Computed values

compound; symmetry; method; result
rhombohedral Tl2NiMn2O6; R-3; r2SCAN+U+rVV10; formation energy -1.5 eV/atom
orthorhombic Cu3ZnGa; Cmcm; r²SCAN; "reflectance (450 nm) 53 %; reflectance (550 nm) 65 %; reflectance (633 nm) 80 %; reflectance (650 nm) 81 %"
cubic Sc3Ag3Sb4; I-43d; HSE06; calculated band gap 0.8 eV
orthorhombic NiV2(NH3)2O6; Pnma; HSE06; sizes of the largest moments within atomic spheres (Ni) 1.71 μB
Pd6Ag2P; Fm-3m; r²SCAN; "interband ε2 (0.5 eV) 74; interband ε2 (0.75 eV) 61; interband ε2 (1 eV) 27; interband ε2 (1.25 eV) 25; interband ε2 (1.5 eV) 20; interband ε2 (2 eV) 12"
tetragonal SrCuZnGe2; I-4m2; r²SCAN; "field gradient Vzz (Ge) 6.34 ×10²¹ V/m²; field gradient's asymmetry (Ge) 0.25; quadrupole coupling size (Ge) 30.1 MHz; highest NQR line (Ge) 4.98 MHz"
orthorhombic Ti3MoC3; Cmcm; r²SCAN; "elastic constant (C44) 143 GPa; elastic constant (C55) 138 GPa; elastic constant (C66) 166 GPa"
tetragonal ordered SrMg0.5Zn0.5; P4/mmm; r²SCAN; "colour CIELAB (L*) 83; colour CIELAB (a*) -5; colour CIELAB (b*) 1; colour CIELAB (C*) 5"
rhombohedral Rb4U3PuTe8; R-3m; r2SCAN+rVV10; volume 39 Å³/atom
Ca2NbIr4Ge3; P-4m2; r²SCAN; "electrons per atom (filled shells, Ge 4p) 3.0; band centre from the Fermi level (filled shells, Ge 4p) -4.09 eV"
monoclinic La4BiSb2Te; P2/m; r2SCAN+rVV10; "elastic constant (C44) 49.2 GPa; elastic constant (C55) 49.1 GPa; elastic constant (C66) 34.4 GPa; elastic constant (C15) -21.1 GPa; elastic constant (C25) 20.8 GPa; elastic constant (C35) -0.2 GPa"
LaMgGa3; I-4m2; r²SCAN; "unscreened plasma energy of free electrons 3.76 eV; least unscreened plasma energy over polarisations 3.43 eV; lowest plasmon 13.08 eV; sunlight absorbed by an opaque piece 40 %; daylight through a 10 nm film 17 %; width of hyperbolic range 0.00 eV"